Calculations on Sc2TeSe (No. 1) with SevenNet-l3i5 (machine-learned potential) yield a volume of 23.2 Å^3/atom. Calculations on MoAl5 (R32) with MACE-MPA-0 (machine-learned potential) yield an elastic stiffness c44 of 75.09 GPa, a νH of 0.271, a longitudinal wave speed cL in a polycrystal of 7.605 km s⁻¹, a transverse sound velocity vt of the polycrystalline aggregate of 4.264 km s⁻¹ and a Debye temperature derived from elastic moduli of 571.2 K. With r2SCAN, we obtain for Pt4GeS5 (R-3m) a density of states within about 0.2 eV of the Fermi energy of 0.429 states/eV per atom. With SOGGA11, we obtain for Hf2TiNi4Ge4 (Immm) (remark: doubtful: it includes the strain energy of another functional's geometry) a formation energy per atom of -0.68 eV atom⁻¹. With PBEsol, we obtain for Cd6PbSnSe6Te2 (No. 6) a density of 7.285 g/cm3, an average nearest-neighbor distance of 2.866 Å, a lattice constant a of 7.129 Å, a b of 4.113 Å, a c-axis length of 13.65 Å and a lattice angle β of the conventional cell of 100.0 deg. With LDA, we obtain for RhAg3Cu4 (P2/m) a density of states within about 0.2 eV of the Fermi energy of 0.469 states/eV per atom. Calculations on HgZn5Se4Te2 (P31m) with HSE06 yield a volume of 26.0 Å^3/atom. When TaKO3 (Pm-3m) is measured, the Debye temperature is 594 K (cubic perovskite, from elastic constants, low-temperature limit). Calculations on cubic TaKO3 with PET-OMat-S (machine-learned potential) yield a longitudinal wave speed cL in a polycrystal of 7.122 km s⁻¹, a transverse sound velocity vt of the polycrystalline aggregate of 4.212 km s⁻¹ and a Debye temperature derived from elastic moduli of 589.8 K. With r2SCAN, we obtain for Ag3RhTiHf (No. 99) a volume of 17.1 Å^3/atom. Calculations on Mo4ReS6Te4 (R3m) with rev-vdW-DF2 yield a formation energy per atom of -0.56 eV atom⁻¹. With r2SCANh, we obtain for Al3Ga3As2Sb4 (No. 156) a calculated band-gap energy of 0.00 eV. Calculations on Ga2Se2Te (I41md) with PBEsol yield an electron effective mass of 0.35 mₑ.